{"formula": "SrMnSbO₆", "sg": "No. 149", "xc": "r2SCAN+U", "remark": "may be too low, without LO-TO splitting", "ω_max [cm-1]": 667}
{"formula": "Ba₃MgPt₂O₉", "sg": "No. 164", "xc": "r²SCAN", "remark": "may be too low, without LO-TO splitting", "ω_max [cm-1]": 712}
{"formula": "CrB-type MnB", "xc": "r²SCAN", "ω_max [cm-1]": 773, "mean phonon frequency [cm-1]": 429, "Θ_D from the first moment of the phonon DOS [K]": 823, "maximum phonon gap [cm-1]": 144, "ZPE [meV per atom]": 79.8, "specific heat capacity at constant volume c_V (T = 298 K) [J/g·K]": 0.531, "observed": "MnB (Pnma): Debye temperature = 356 K (calorimetric, low-temperature specific heat)"}
{"formula": "BaSr₂S₃", "sg": "No. 71", "xc": "r2SCAN+rVV10", "ω_max [cm-1]": 284, "highest LO phonon frequency at Γ [cm-1]": 284, "mean phonon frequency [cm-1]": 151, "Θ_D from the first moment of the phonon DOS [K]": 290, "maximum phonon gap [cm-1]": 0, "ZPE [meV per atom]": 28.2}
{"formula": "La₃AlO₆", "sg": "No. 36", "xc": "r²SCAN", "ω_max [cm-1]": 758, "highest LO phonon frequency at Γ [cm-1]": 758, "mean phonon frequency [cm-1]": 317, "Θ_D from the first moment of the phonon DOS [K]": 608, "maximum phonon gap [cm-1]": 87, "ZPE [meV per atom]": 58.9}
{"formula": "Li₃Sr₂TaN₄", "sg": "No. 58", "xc": "r²SCAN", "ω_max [cm-1]": 826, "mean phonon frequency [cm-1]": 346, "Θ_D from the first moment of the phonon DOS [K]": 663, "maximum phonon gap [cm-1]": 64, "ZPE [meV per atom]": 64.3, "specific heat capacity at constant volume c_V (T = 298 K) [J/g·K]": 0.446}
{"formula": "Sr₃Fe₃SbSi₂O₁₄", "sg": "No. 150", "xc": "r2SCAN+U", "ω_max [cm-1]": 1017, "highest LO phonon frequency at Γ [cm-1]": 1008, "mean phonon frequency [cm-1]": 389, "Θ_D from the first moment of the phonon DOS [K]": 746, "maximum phonon gap [cm-1]": 78, "ZPE [meV per atom]": 72.3}
{"formula": "K₃Ag₃As₂", "sg": "No. 166", "xc": "r2SCAN+rVV10", "ω_max [cm-1]": 252, "highest LO phonon frequency at Γ [cm-1]": 252, "mean phonon frequency [cm-1]": 112, "Θ_D from the first moment of the phonon DOS [K]": 214, "maximum phonon gap [cm-1]": 0, "ZPE [meV per atom]": 20.7}